DFT results

crystal	symmetry	case	method	remark	result
NaI	Fm-3m	-0.5% biaxial strain in the (111) plane	PBE	-	hole effective mass (harmonic mean over directions) 0.834 m_0; energy relative to the unstrained structure 0.149 meV per atom; average in-plane stress (tensile positive) -0.136 GPa
SnCl4	P2/c	keeping the ZrCl4 lattice	r2SCAN+rVV10	doubtful	hole effective mass (harmonic mean over directions) 2.345 m_0
Hf3SnO8	I-42m	-	rVV10+U	-	hole effective mass (harmonic mean over directions) 1.606 m_0
LiZnP	F-43m	-	PBE+D3	-	hole effective mass (harmonic mean over directions) 0.230 m_0
HfWO5	Pmm2	-1% equibiaxial strain in (001)	r2SCAN	doubtful	hole effective mass (harmonic mean over directions) 1.160 m_0
YSc2Al3N6	Amm2	-	r2SCAN	-	hole effective mass (harmonic mean over directions) 0.482 m_0
GaAl2As3	Imm2	-3.6% uniaxial deformation along [100]	optB88-vdW	-	hole effective mass (harmonic mean over directions) 0.189 m_0
MgPb2TeO6	Fm-3m	+1.5% biaxial strain in the (001) plane, other dimensions held	AM05	doubtful	hole effective mass (harmonic mean over directions) 1.552 m_0
Rb2N2O3S3	Pm	-	PBEsol	doubtful	hole effective mass (harmonic mean over directions) 4.648 m_0
LaSb3O8	Cm	-	TPSS	-	hole effective mass (harmonic mean over directions) 2.126 m_0
InAlP2	P3m1	+3% uniaxial deformation along [1-100]	PBEsol	-	hole effective mass (harmonic mean over directions) 0.257 m_0; energy relative to the unstrained structure 6.311 meV per atom; applied uniaxial stress (σ > 0 for tension) 3.068 GPa
SrLa2HfO6	P2_1/c	-	LDA	-	hole effective mass (harmonic mean over directions) 2.021 m_0
ScGa3Al4N8	Pm	-	PBEsol	-	hole effective mass (harmonic mean over directions) 0.803 m_0
ferroelectric LiTaO3	R3c	+1.5% uniaxial strain along [11-20]	r2SCAN	doubtful	hole effective mass (harmonic mean over directions) 2.152 m_0
Hf3Zr3N4O6	Cm	+0.75% [001]/[100] shear strain	PBEsol	doubtful	hole effective mass (harmonic mean over directions) 1.349 m_0
MgCdZn2O4	R3m	+1.5% equibiaxial strain in (0001)	PBE+D3	-	hole effective mass (harmonic mean over directions) 0.646 m_0
MgCdZn2S4	Pm	+3% equibiaxial strain in (001)	PBEsol+D3(BJ)	-	hole effective mass (harmonic mean over directions) 0.388 m_0
buetschliite (K2CaC2O6)	-	-	PBEsol+D3	-	hole effective mass (harmonic mean over directions) 2.215 m_0
Mg3CdZn4Se8	Pm	-	mBJ	-	hole effective mass (harmonic mean over directions) 0.590 m_0
Mg5HgS6	P3m1	-	LDA	-	hole effective mass (harmonic mean over directions) 0.414 m_0
Cu6S2HCl	C2	-	PBEsol	doubtful	hole effective mass (harmonic mean over directions) 0.997 m_0
SnSi7C8	R3m	(0001)-plane biaxial strain: +3%, cell clamped out of plane	PBE	-	hole effective mass (harmonic mean over directions) 0.628 m_0; energy relative to the unstrained structure 30.67 meV per atom; average in-plane stress (tensile positive) 13.78 GPa
In3GaP4	Amm2	+1.5% biaxial strain in the (001) plane, other dimensions held	PBEsol	-	hole effective mass (harmonic mean over directions) 0.120 m_0; energy relative to the unstrained structure 4.915 meV per atom; average in-plane stress (tensile positive) 2.175 GPa
Sr2HfSnO6	Fm-3m	at p = 4.5 GPa	PBE	doubtful	hole effective mass (harmonic mean over directions) 1.210 m_0
BaInAs	P3m1	-	r2SCAN	-	hole effective mass (harmonic mean over directions) 0.248 m_0
arsenopyrite (FeAsS)	-	+4.5% [100]/[010] shear strain	PBEsol	doubtful	hole effective mass (harmonic mean over directions) 1.621 m_0
BaHfO2Cl2	P4mm	-	PBE	-	hole effective mass (harmonic mean over directions) 1.486 m_0
AlCu2InO4	P-3m1	-	r2SCAN+D3(BJ)	doubtful	hole effective mass (harmonic mean over directions) 3.367 m_0
Na2TaNbO6	R-3	-	PBEsol	doubtful	hole effective mass (harmonic mean over directions) 3.746 m_0
GaBN2	R3m	-	LDA (VWN)	-	hole effective mass (harmonic mean over directions) 0.583 m_0
TaPO5	C2/c	on the lattice of VPO5	PBEsol	-	hole effective mass (harmonic mean over directions) 1.006 m_0
KLiH2S2	P-4m2	-	PBEsol	doubtful	hole effective mass (harmonic mean over directions) 1.126 m_0